{"compound": "Ag2BiScS4", "space_group": "P2/m", "method": "r²SCAN shifted to the HSE06 gap + SOC", "theoretical energy difference ΔE (absorption onset minus band gap) [eV]": 0.77, "direct absorption edge (α = 10 μm⁻¹) [eV]": 2.19, "α_direct at λ = 589 nm [per μm]": 3.3, "ideal solar conversion efficiency of a 0.5 micron thick PV cell without phonon-assisted absorption [%]": 12.5}
{"compound": "AlN", "space_group": "F-43m", "experiment": "band gap 5.4 eV (zincblende, 0 K)", "method": "HSE", "theoretical band gap Eg [eV]": 4.55}
{"compound": "Sr5P2", "space_group": "C2/c", "method": "r²SCAN+rVV10", "P 3p orbital occupancy per atom": 4.9, "occupied P 3p band center relative to the Fermi level [eV]": -2.62}
{"compound": "CoMn5S8", "space_group": "F-43m", "method": "r²SCAN", "optical dielectric constant (real part, 633 nm)": 7.8, "imaginary part of the relative permittivity at 633 nm": 8.2}